Relaxed structures from a DFT study of these cases:
- the etch step (*GeH)(*Si)2SiH + H(g) → (*GeH)(*Si)SiH2 + *Si• (H• breaking the Si-Si back bond) on Si0.5Ge0.5(100)-(2×1), with one H on each dimer atom
- the etch step H(g) → H (on the site's neighbour Si), with the surface's Ge-Si parted (the first reaction of H• near the Si-Si back bond of (*GeH)(*Si)2SiH) on Si0.5Ge0.5(100)-(2×1), with one H on each dimer atom

They can include metastable forms, forms that only their symmetry keeps from distorting, and reference structures, such as a clean host or a free molecule. Many lattices were held, and may come from another functional. Learned potentials proposed many of the starting structures, and made any amorphous part.

A slab (28 Ge, 25 H and 28 Si atoms, net moment 1 μB), relaxed in r2SCAN+rVV10 with the first 32 atoms held:
81
Lattice="11.0667 0 0 0 11.0667 0 0 0 25" pbc="T T F"
H 3.598 0.842 6.015
H 9.121 0.841 6.005
H 4.704 1.916 6.021
H 10.257 1.954 6.036
H 0.807 3.582 6.037
H 6.372 3.599 6.016
H 1.93 4.685 6.029
H 7.483 4.721 6.046
H 9.133 6.326 6.044
H 3.584 6.371 6
H 4.724 7.489 6.036
H 10.237 7.505 6.044
H 0.831 9.102 6.049
H 6.342 9.119 6.042
H 1.928 10.234 6.016
H 7.467 10.225 6.018
Ge 2.767 0 6.959
Ge 8.3 0 6.959
Si 0 2.767 6.959
Ge 5.533 2.767 6.959
Ge 2.767 5.533 6.959
Si 8.3 5.533 6.959
Si 0 8.3 6.959
Si 5.533 8.3 6.959
Si 1.383 1.383 8.343
Ge 6.917 1.383 8.343
Si 4.15 4.15 8.343
Ge 9.683 4.15 8.343
Si 1.383 6.917 8.343
Si 6.917 6.917 8.343
Ge 4.15 9.683 8.343
Ge 9.683 9.683 8.343
Si 2.726 2.8 9.672
Si 0.047 5.531 9.697
Ge 5.528 5.536 9.726
Ge 2.748 8.279 9.744
Si 8.26 8.301 9.698
Si 5.564 11.04 9.728
Ge 11.061 0.045 9.767
Ge 8.333 2.733 9.791
Ge 4.109 1.366 10.994
Ge 9.671 6.911 11.011
Si 1.366 4.141 11.098
Si 6.926 4.153 11.059
Si 1.383 9.692 11.066
Si 9.717 1.398 11.243
Ge 4.157 6.925 11.228
Ge 6.934 9.668 11.207
Ge 5.533 2.755 12.37
Si 8.261 5.539 12.351
Ge 0.002 8.326 12.416
Si 2.738 11.037 12.374
Si 0.032 2.803 12.54
Ge 2.731 5.463 12.599
Si 5.524 8.314 12.656
Ge 8.389 11.056 12.707
Si 1.484 1.384 13.733
Ge 9.613 4.229 13.84
Si 6.959 6.819 13.833
Ge 4.221 4.062 13.948
Ge 1.3 6.93 13.937
Si 4.051 9.77 13.86
Ge 6.819 1.422 13.957
Si 9.827 9.588 14.019
Si 4.967 0.449 15.13
Si 6.051 5.073 15.116
Si 10.509 6.022 15.138
Ge 8.758 7.736 15.115
Ge 3.233 2.175 15.157
Ge 7.764 3.321 15.169
Ge 2.367 8.718 15.206
Si 0.365 9.991 15.735
H 0.568 0.294 16.279
H 5.32 0.031 16.518
H 5.708 5.495 16.505
H 10.846 5.608 16.53
H 2.963 8.188 16.533
H 2.797 2.533 16.595
H 8.185 2.994 16.62
H 8.331 8.084 16.559
H 10.899 9.192 16.886

A slab (28 Ge, 25 H and 28 Si atoms, net moment 1 μB), relaxed in r2SCAN+rVV10 with the first 32 atoms held:
81
Lattice="11.0667 0 0 0 11.0667 0 0 0 25" pbc="T T F"
H 3.598 0.842 6.015
H 9.121 0.841 6.005
H 4.704 1.916 6.021
H 10.257 1.954 6.036
H 0.807 3.582 6.037
H 6.372 3.599 6.016
H 1.93 4.685 6.029
H 7.483 4.721 6.046
H 9.133 6.326 6.044
H 3.584 6.371 6
H 4.724 7.489 6.036
H 10.237 7.505 6.044
H 0.831 9.102 6.049
H 6.342 9.119 6.042
H 1.928 10.234 6.016
H 7.467 10.225 6.018
Ge 2.767 0 6.959
Ge 8.3 0 6.959
Si 0 2.767 6.959
Ge 5.533 2.767 6.959
Ge 2.767 5.533 6.959
Si 8.3 5.533 6.959
Si 0 8.3 6.959
Si 5.533 8.3 6.959
Si 1.383 1.383 8.343
Ge 6.917 1.383 8.343
Si 4.15 4.15 8.343
Ge 9.683 4.15 8.343
Si 1.383 6.917 8.343
Si 6.917 6.917 8.343
Ge 4.15 9.683 8.343
Ge 9.683 9.683 8.343
Si 2.72 2.809 9.671
Si 0.055 5.514 9.708
Ge 5.532 5.538 9.724
Si 8.256 8.298 9.685
Si 5.557 11.045 9.723
Ge 0 0.048 9.758
Ge 8.334 2.734 9.798
Ge 2.747 8.278 9.754
Ge 4.114 1.385 10.983
Ge 9.658 6.907 11
Si 1.363 4.126 11.139
Si 6.932 4.167 11.062
Si 1.384 9.714 11.077
Si 9.725 1.386 11.243
Ge 4.16 6.923 11.233
Ge 6.918 9.654 11.181
Ge 5.511 2.798 12.359
Si 8.276 5.537 12.364
Ge 11.031 8.343 12.391
Si 2.775 11.056 12.363
Si 0.041 2.756 12.587
Ge 2.711 5.505 12.622
Si 5.544 8.302 12.657
Ge 8.362 11.036 12.651
Si 1.467 1.281 13.824
Si 4.09 9.778 13.844
Ge 6.817 1.448 13.895
Ge 9.63 4.226 13.858
Si 6.996 6.83 13.852
Ge 4.212 4.091 13.962
Ge 1.265 7.006 13.952
Si 9.465 9.935 14.533
Si 5.006 0.462 15.108
Si 6.064 5.079 15.122
Ge 2.283 8.875 15.14
Ge 3.261 2.178 15.154
Ge 7.765 3.312 15.16
Si 10.527 6.028 15.152
Ge 8.783 7.718 15.203
Si 0.574 10.618 15.155
H 8.7 10.694 15.597
H 5.373 0.048 16.493
H 5.727 5.497 16.515
H 10.869 5.619 16.545
H 0.456 0.042 16.562
H 2.822 2.508 16.599
H 8.174 2.955 16.608
H 2.696 8.534 16.59
H 8.277 7.862 16.661

A slab (28 Ge, 25 H and 28 Si atoms, net moment 1 μB), relaxed in r2SCAN+rVV10 with the first 32 atoms held:
81
Lattice="11.0667 0 0 0 11.0667 0 0 0 25" pbc="T T F"
H 3.598 0.842 6.015
H 9.121 0.841 6.005
H 4.704 1.916 6.021
H 10.257 1.954 6.036
H 0.807 3.582 6.037
H 6.372 3.599 6.016
H 1.93 4.685 6.029
H 7.483 4.721 6.046
H 9.133 6.326 6.044
H 3.584 6.371 6
H 4.724 7.489 6.036
H 10.237 7.505 6.044
H 0.831 9.102 6.049
H 6.342 9.119 6.042
H 1.928 10.234 6.016
H 7.467 10.225 6.018
Ge 2.767 0 6.959
Ge 8.3 0 6.959
Si 0 2.767 6.959
Ge 5.533 2.767 6.959
Ge 2.767 5.533 6.959
Si 8.3 5.533 6.959
Si 0 8.3 6.959
Si 5.533 8.3 6.959
Si 1.383 1.383 8.343
Ge 6.917 1.383 8.343
Si 4.15 4.15 8.343
Ge 9.683 4.15 8.343
Si 1.383 6.917 8.343
Si 6.917 6.917 8.343
Ge 4.15 9.683 8.343
Ge 9.683 9.683 8.343
Si 2.725 2.801 9.671
Si 0.046 5.529 9.699
Ge 5.53 5.534 9.726
Ge 2.75 8.278 9.743
Si 8.261 8.3 9.697
Si 5.564 11.038 9.727
Ge 11.06 0.046 9.765
Ge 8.329 2.738 9.79
Ge 4.115 1.371 10.992
Ge 9.669 6.91 11.013
Si 1.366 4.141 11.102
Si 6.928 4.157 11.063
Si 1.384 9.692 11.06
Si 9.714 1.401 11.239
Ge 4.158 6.924 11.226
Ge 6.933 9.666 11.204
Ge 5.535 2.759 12.375
Si 8.264 5.539 12.359
Ge 0.001 8.329 12.411
Si 2.745 11.035 12.364
Si 0.027 2.803 12.544
Ge 2.729 5.471 12.603
Si 5.527 8.311 12.654
Ge 8.38 11.063 12.698
Si 1.488 1.38 13.718
Si 6.958 6.817 13.839
Ge 4.22 4.065 13.95
Ge 9.617 4.234 13.855
Ge 1.297 6.939 13.94
Si 4.058 9.772 13.855
Ge 6.819 1.426 13.962
Si 9.822 9.596 14.002
Si 4.965 0.452 15.13
Si 6.049 5.071 15.125
Si 10.507 6.036 15.147
Ge 8.756 7.75 15.111
Ge 3.228 2.174 15.15
Ge 7.765 3.321 15.178
Ge 2.363 8.737 15.199
Si 0.36 10.017 15.71
H 0.555 0.326 16.239
H 5.301 0.037 16.523
H 5.704 5.495 16.514
H 10.843 5.632 16.543
H 2.943 8.234 16.543
H 2.774 2.532 16.582
H 8.186 2.989 16.628
H 8.333 8.114 16.552
H 10.894 9.224 16.865
